Calculated properties

According to transition-state theory on rev-vdW-DF2//r2SCAN+rVV10, MoOCl4 adsorbed on a full inhibitor layer of butanethiol (bound by BuSH → C4H9S* + ½ H2; 5.9 per nm²) on bare Mo(110) (1.54 nm² cell, gas at 10 Pa) (remark: not checked against measurements; each molecule is taken to wait as the bound ion; it binds more strongly between the inhibitors; the adsorbed precursor is ionized, so this holds only at about one per cell; with estimated vibrations) has a base-10 logarithm of the equilibrium fractional coverage of the intact adsorbate at 400 °C, without reactions of -1.3. At the transition-state theory on HSE06-D3(BJ)//r2SCAN+rVV10 level, H2 adsorbed on a full inhibitor layer of HCOOH (bound by HCOOH + OH* → CHO2* + H2O; 4.5 per nm²) on amorphous Al2O3 surface bearing 7.2 OH groups per nm² (at a gas pressure of 10 Pa, in a 1.11 nm² simulation cell) (remark: r2SCAN+rVV10 missed its lab check on layers' densities and losses; one patch of a glass that a learned potential made; the slab has a lower form) shows a base-10 logarithm of the equilibrium fractional coverage of the intact adsorbate at 250 °C, without reactions of -7.7. At the transition-state theory on optB88-vdW//r2SCAN+rVV10 level, MoCl5 adsorbed on methylated a-SiO2 (SiOCH model) with 2.8 Si-CH3 and 1.4 OH per nm² (at a gas pressure of 10 Pa, in a 1.45 nm² simulation cell) (remark: not checked against measurements; one patch of a glass that a learned potential made; the slab may have a lower form) shows a base-10 logarithm of the equilibrium fractional coverage of the intact adsorbate at 250 °C, without reactions of -6.1. At the transition-state theory on r2SCAN+rVV10 level, tetrakis(dimethylamido)hafnium adsorbed on a full inhibitor layer of trimethoxy(propyl)silane (bound by Si(nPr)(OMe)3 → SiC5H13O2* + CH3O*; 1.7 per nm²) on clean TiN(100) (at a gas pressure of 10 Pa, in a 1.78 nm² simulation cell) (remark: not checked against measurements; its electronic state is in doubt; with estimated vibrations) shows a base-10 logarithm of the equilibrium fractional coverage of the intact adsorbate at 250 °C, without reactions of -9.2. At the transition-state theory on HSE06-D3(BJ)//r2SCAN+rVV10 level, H2 adsorbed on a full inhibitor layer of acetylacetone (enol) (bound by Hacac + OH* → C5H7O2* + H2O; 2.0 per nm²) on amorphous TiO2 with 4.1 OH per nm² (1.46 nm² cell, gas at 10 Pa) (remark: r2SCAN+rVV10 missed its lab check on layers' densities and losses; one patch of a glass that a learned potential made) shows a base-10 logarithm of the equilibrium fractional coverage of the intact adsorbate at 250 °C, without reactions of -7.6. At the transition-state theory on r2SCAN+rVV10 level, tetrakis(tert-butoxo)hafnium adsorbed on a full inhibitor layer of (dimethylamino)trimethylsilane (bound by SiMe3(NMe2) → SiC5H14N* + ½ H2; 1.9 per nm²) on clean ruthenium (0001) surface (at a gas pressure of 10 Pa, in a 1.57 nm² simulation cell) (remark: not checked against measurements; with estimated vibrations) shows a base-10 logarithm of the equilibrium fractional coverage of the intact adsorbate at 250 °C, without reactions of -13.5. At the transition-state theory on HSE06-D3(BJ)//r2SCAN+rVV10 level, tricarbonyl(trimethylenemethane)ruthenium adsorbed on a-Si3N4 with 4.3 F/nm² and 4.3 NH/nm² (at a gas pressure of 10 Pa, in a 1.16 nm² simulation cell) (remark: not checked against measurements; one patch of a glass that a learned potential made; the slab has a lower form) shows a base-10 logarithm of the equilibrium fractional coverage of the intact adsorbate at 250 °C, without reactions of -6.6. According to transition-state theory on HSE06-D3(BJ)//r2SCAN+rVV10, bis(ethylcyclopentadienyl)ruthenium adsorbed on a full inhibitor layer of ethanol (bound by EtOH + OH* → C2H5O* + H2O; 4.7 per nm²), less one molecule per cell, on amorphous Ta2O5 surface bearing 4.7 OH groups per nm² (at a gas pressure of 10 Pa, in a 1.27 nm² simulation cell) (remark: not checked against measurements; one patch of a glass that a learned potential made; the slab has a lower form; with estimated vibrations) has a base-10 logarithm of the equilibrium fractional coverage of the intact adsorbate at 250 °C, without reactions of -6.2. According to transition-state theory on r2SCAN+rVV10, MoCl5 adsorbed on a full inhibitor layer of pyridine (bound by pyridine → C5H4N* + ½ H2; 4.7 per nm²) on clean tungsten (110) surface (at a gas pressure of 10 Pa, in a 1.48 nm² simulation cell) (remark: not checked against measurements; each molecule is taken to wait as the bound ion; the adsorbed precursor is ionized, so this holds only at about one per cell; with estimated vibrations) has a base-10 logarithm of the equilibrium fractional coverage of the intact adsorbate at 400 °C, without reactions of 0.0. At the transition-state theory on HSE06-D3(BJ)//r2SCAN+rVV10 level, (cyclopentadienyl)tris(dimethylamido)hafnium adsorbed on a full inhibitor layer of methanethiol (bound by MeSH + OH* → CH3S* + H2O; 3.3 per nm²), less one molecule per cell, on amorphous HfO2 with 6.7 OH per nm² (1.19 nm² cell, gas at 10 Pa) (remark: not checked against measurements; one patch of a glass that a learned potential made; with estimated vibrations) shows a base-10 logarithm of the equilibrium fractional coverage of the intact adsorbate at 250 °C, without reactions of -1.7. According to transition-state theory on optB88-vdW//r2SCAN+rVV10, (cyclopentadienyl)tris(dimethylamido)hafnium adsorbed on bare C54 TiSi2(001) surface (at a gas pressure of 10 Pa, in a 1.57 nm² simulation cell) (remark: not checked against measurements; the adsorbed molecule has a nearly broken bond; the slab has a lower form) has a base-10 logarithm of the equilibrium fractional coverage of the intact adsorbate at 250 °C, without reactions of 0.0. According to transition-state theory on optB88-vdW//r2SCAN+rVV10, HfCl4 adsorbed on a full inhibitor layer of (dimethylamino)trimethylsilane (bound by SiMe3(NMe2) → SiC5H14N* + ½ H2; 2.0 per nm²) on clean copper (100) surface (at a gas pressure of 10 Pa, in a 1.01 nm² simulation cell) (remark: not checked against measurements; it binds more strongly between the inhibitors; rates may be too high at low temperature; with estimated vibrations) has a base-10 logarithm of the equilibrium fractional coverage of the intact adsorbate at 250 °C, without reactions of -3.2.